First-principles data

DFT-HSE06 gives a substitutional Te impurity at the I site (next to 1 Bi, 4 I, 4 O and 4 Y) in a sheet of YBiO2I2 (substituted fraction x = 1/8) (remark: doubtful) a net magnetic moment of the simulation cell (spin only) of 1 μ_B and a maximum local spin moment of 0.514 μ_B.
r²SCAN+rVV10 gives a substitutional O impurity at the F site in NiS6F2 (C2/m, monoclinic) (substituted fraction x = 1/8) a net magnetic moment of the simulation cell (spin only) of 1 μ_B and a maximum local spin moment of 0.541 μ_B.
r²SCAN+D3(BJ) predicts that a substitutional Ru impurity at the Zn site in wurtzite-derived ZnSiN2 (Ru doping level: 12.5%) has a net magnetic moment of the simulation cell (spin only) of 2 μ_B and a maximum local spin moment of 1.228 μ_B.
DFT-HSE06 predicts that a substitutional Si impurity at the Ga site in MnGa2SbO8 (Cmmm, orthorhombic) (substituted fraction x = 1/4) has a net magnetic moment of the simulation cell (spin only) of 5 μ_B and a maximum local spin moment of 2.937 μ_B.
DFT-r2SCAN gives a neutral vacancy on the Sc sublattice in SrSc2O4 (Fd-3m, cubic) (56-atom host supercell) (remark: doubtful) a net magnetic moment of the simulation cell (spin only) of 3.001 μ_B.
DFT-r2SCAN gives a substitutional Ni impurity at the Hg site in stannite Cu2HgSnS4 (substituted fraction x = 1/4) (remark: doubtful: the moment doesn't fit the electron count, so bands are partly filled on this k-mesh) a net magnetic moment of the simulation cell (spin only) of 1.778 μ_B and a maximum local spin moment of 1.101 μ_B.
DFT (LDA) gives a substitutional Ir impurity at the Co site in MgLa2CoO6 (R-3, rhombohedral) (substituted fraction x = 1/4) a net magnetic moment of the simulation cell (spin only) of 3.994 μ_B and a maximum local spin moment of 1.094 μ_B.
DFT-r2SCAN predicts that a substitutional Ru impurity at the Fe site in MnFe2Ni2 (R-3m, rhombohedral) (substituted fraction x = 1/14) (remark: doubtful) has a net magnetic moment of the simulation cell (spin only) of 74.86 μ_B.
DFT-PBEsol predicts that a neutral Mg-on-Mn antisite defect (site 1 of 2) in MgMn2P2O8F2 (P1, triclinic) (30-atom host supercell) has a net magnetic moment of the simulation cell (spin only) of 11 μ_B and a maximum local spin moment of 3.105 μ_B.
r²SCAN+D3(BJ) predicts that a neutral vacancy on the Si sublattice in MgY2SiO6 (R-3, rhombohedral) (40-atom host supercell) has a net magnetic moment of the simulation cell (spin only) of 4 μ_B and a maximum local spin moment of 0.536 μ_B.
r²SCAN+rVV10 gives V substituting for Te (3-fold site) in Ga2Te5 (I4/m) (1 in 20) a net magnetic moment of the simulation cell (spin only) of 3 μ_B and a maximum local spin moment of 2.548 μ_B.
r²SCAN+D3(BJ)-ATM gives a substitutional Si impurity at the Al site (site 1 of 4) in Al7P6As (Imm2, orthorhombic) (substituted fraction x = 1/14) (remark: doubtful) a net magnetic moment of the simulation cell (spin only) of 0.297 μ_B and a maximum local spin moment of 0.016 μ_B.
MS0 gives a neutral Ag interstitial in Cs2ScAgF6 (Fm-3m) (40-atom cell) a net magnetic moment of the simulation cell (spin only) of 1 μ_B and a maximum local spin moment of 0.224 μ_B.
DFT-r2SCAN predicts that a neutral vacancy on the Bi sublattice in SrAuBi (P63mc, hexagonal) (24-atom host supercell) (remark: doubtful: the moment doesn't fit the electron count, so bands are partly filled on this k-mesh) has a net magnetic moment of the simulation cell (spin only) of 0.555 μ_B and a maximum local spin moment of 0.024 μ_B.
r²SCAN+D3(BJ)-ATM predicts that a substitutional Cd impurity at the Cu site in a sheet of CuC4N2H4Cl2 (substituted fraction x = 1/4) has a net magnetic moment of the simulation cell (spin only) of 3 μ_B and a maximum local spin moment of 0.622 μ_B.
DFT-r2SCAN predicts that a substitutional Br impurity at the Te site (next to 3 In, 2 Pb and 1 Th) in ThIn2PbTe4 (P2/m, monoclinic) (substituted fraction x = 1/16) (remark: doubtful: the moment doesn't fit the electron count, so bands are partly filled on this k-mesh) has a net magnetic moment of the simulation cell (spin only) of 0.833 μ_B and a maximum local spin moment of 0.140 μ_B.
DFT (LDA) gives a substitutional Al impurity at the Ni site in Na2NiO2 (Immm, orthorhombic) (-0.5% biaxial strain in the (100) plane (indexed on the ordered cell), 25% Al doping) a net magnetic moment of the simulation cell (spin only) of 0.974 μ_B and a maximum local spin moment of 0.571 μ_B.
DFT-PBEsol predicts that a neutral vacancy on the Al sublattice (site 1 of 5) in GaAl5P3As3 (Pmm2, orthorhombic) (24-atom host supercell) (remark: doubtful) has a net magnetic moment of the simulation cell (spin only) of 0.104 μ_B and a maximum local spin moment of 0.010 μ_B.
DFT-PBEsol predicts that a neutral vacancy on the Gd sublattice in Gd2Si2O7 (C2/m, monoclinic) (33-atom host supercell) has a net magnetic moment of the simulation cell (spin only) of 32 μ_B and a maximum local spin moment of 6.817 μ_B.
PBEsol+U predicts that a neutral vacancy on the vanadium sublattice in InVO4 (Pnc2, orthorhombic) (24-atom host supercell) has a net magnetic moment of the simulation cell (spin only) of 5 μ_B and a maximum local spin moment of 0.713 μ_B.
DFT-r2SCAN gives a neutral O interstitial in LiMnO2 (Fddd, orthorhombic) (32-atom host supercell) a net magnetic moment of the simulation cell (spin only) of 0.000 μ_B and a maximum local spin moment of 3.368 μ_B.
r²SCAN+D3(BJ) gives a substitutional Ta impurity at the In site in chalcopyrite CuInSe2 (I-42d, tetragonal) (substituted fraction x = 1/8) a net magnetic moment of the simulation cell (spin only) of 1.926 μ_B and a maximum local spin moment of 1.091 μ_B.
r²SCAN+rVV10 predicts that a substitutional Ni impurity at the Ta site in ferroelectric LiTaO3 (R3c, rhombohedral) (substituted fraction x = 1/8) has a net magnetic moment of the simulation cell (spin only) of 1 μ_B and a maximum local spin moment of 0.192 μ_B.
DFT-r2SCAN predicts that Zn substituting for Li (6-fold site) in Li2MgCoF6 (R3) (1 in 8) has a net magnetic moment of the simulation cell (spin only) of 11 μ_B and a maximum local spin moment of 2.592 μ_B.